Simulation summary

Ag2CuCoO4 (space group P2/m) was studied in Boltzmann equation in the hybrid HSE06 (remark: without scattering by spins, k-mesh untested), where its ratio of largest to smallest principal lattice thermal conductivity at 300 K from the phonon Boltzmann equation at the HSE06 level equals 1.21, its lattice thermal conductivity along the least conductive direction at 300 K (BTE, HSE06) equals 37.53 W m-1 K-1 and its orientation-averaged phonon thermal conductivity at 300 K calculated with the HSE06 hybrid functional equals 40.82 W m-1 K-1.
trigonal Sb4PSe7 (space group No. 164) (wavelength: 550, thickness: 10) was studied in r²SCAN, for the best-conducting or the mean polarisation (remark: above a zero of ε1 at 0.36 eV that is too damped to count), where its first plasmon energy E_p (best-conducting or mean polarisation) equals 18.23 eV.
rhombohedral Ba3MgSi8 (space group No. 155) was studied in r²SCAN, where its modulus of rigidity (G) equals 31 GPa and its E equals 79 GPa.
Within r²SCAN, rhombohedral Nb2Cr2C3 (space group No. 166) (spin polarisation off) is found to have a ρ_calc of 7.17 g/cm³, an E_coh of 6.35 eV per atom and a N(E_F) of 0.491 per eV per atom.
Within r²SCAN, cubic Na2CdPb (space group No. 216) is found to have a net magnetization of 0.00 μB/atom.
Within HSE06, tetragonal Ag4HfTe4 (space group No. 121) is found to have a theoretical E_g^dir of 2.52 eV.
Within G0W0 from r²SCAN, with spin-orbit coupling where it matters, at 300 K, luzonite-type In0.75Ga0.25As (space group No. 215) is found to have a hole DOS effective mass (G0W0) of 0.72 m_0.
monoclinic V3Ni7 (space group No. 12) was studied in r²SCAN, where its bulk modulus B equals 232 GPa.
orthorhombic K2PbO3 (space group No. 36) was studied in HSE06, where its theoretical energy gap equals 2.79 eV.
Within AMSET without the carriers' screening of phonons (r²SCAN's bands fitted to HSE06's, with spin-orbit coupling), rhombohedral ZnGaAsS (space group No. 160) is found to have a POP share of the total electron scattering rate at 900 K (pure crystal) of 94 %, an n-type power factor anisotropy at 900 K (AMSET, best-axis peak over worst-axis value at the same doping) of 1.1, a maximum n-type power factor along the best axis at 900 K (AMSET) of 11.2 μW/(cm K²), an electrical conductivity at an electron concentration of 10¹⁹ cm⁻³ and 900 K (AMSET) of 148 S/cm and a μ_n from AMSET at 900 K and 10¹⁹ electrons/cm³ of 92 cm2/V·s.
beta-Ga2O3 (space group No. 12) was studied in r²SCAN, where its theoretical Kane parameter E_p for the transition across the lowest direct bandgap equals 2.39 eV.
Mn(SeO3)2 (space group P21/c) was studied in r²SCAN, where its ΔE_f equals -1.20 eV per atom.
Within Eliashberg theory (on r²SCAN's linear response, with PBEsol's spin-orbit correction), Pt2S3 (space group R-3m) is found to have a λ⟨ω²⟩ of 179 meV² and a logarithmic moment ω_log of the Eliashberg spectral function at the r2SCAN level, after any spin-orbit correction of 14.3 meV.
Within r²SCAN, tetragonal Nd2BiO2 (space group No. 139) is found to have a modulus of rigidity (G) of 34 GPa and an E of 87 GPa.
rhombohedral ThNF (space group No. 166) was studied in r²SCAN, where its modulus of rigidity (G) equals 67 GPa and its E equals 174 GPa.
Within r²SCAN, NaZn(SO4)F (space group C2/c) is found to have a modulus of rigidity (G) of 30 GPa and an E of 80 GPa.